DFT results

## Pd4V2O9 [P-3c1]
r2SCAN+U results
largest atomic magnetic moment: 0.96 Bohr magnetons
magnetization: 0.00 T
magnitude of the spin polarisation of the Fermi-level density of states: 100 %
magnetic energy difference ΔE = E_other − E_FM (lowest-energy other order): -59 meV per magnetic atom

## ScHfN2 [R-3m]
Meep, on r2SCAN results
dense-line contrast of the mask: 99.9 %
mask's best-focus shift between two pitches: 11.7 nm

## Sr2As [I4/mmm]
r2SCAN+rVV10 results
calculated band gap E_g: 0.0 eV

## YWN3 [C2/c]
the Bethe-Salpeter equation for an X-ray absorption spectrum (on r2SCAN's bands) results
remark: at one of N's 3 sites
BSE absorption cross-section at the first N K-edge peak: 1.97 Mb

## strontium pernitride (SrN2) [I4/mmm]
DFT (LDA) results
calculated density: 4.52 g/cc
energy relative to competing phases: 15 meV/atom
DOS at E_F: 0.47 per eV per atom

## SiAsN3 [P21]
DFT-HSE06 results
calculated smallest valence-to-conduction band separation at the same k-point: 4.95 eV

## HgAsF4 [P-1]
DFT-HSE06 results
calculated band gap E_g: 4.7 eV

## Cu2ZnGeTe2S2 [C2]
DFT-r2SCAN results
bulk modulus B_0: 66 GPa

## Pr2NiTiO6 [P21/c]
r2SCAN+U results
remark: 4f moments left out
magnetic moment per atom: 0.0 μB per atom

## MgNi12Al3 [P4/mmm]
r2SCAN, from the optical spectrum results
intraband plasma energy ħω_p: 3.99 eV

## dirubidium tungstate (Rb2WO4) [C2/m]
r2SCAN's bands fitted to HSE06's (with spin-orbit coupling) results
band-gap energy of the bands employed, from HSE06 with spin-orbit coupling (SOC): 6.17 eV

## AlPO4 [I-4]
DD-r2SCANH results
calculated band gap E_g: 10.9 eV
expt.: AlPO4 (phase not stated): optical gap = 8.1 eV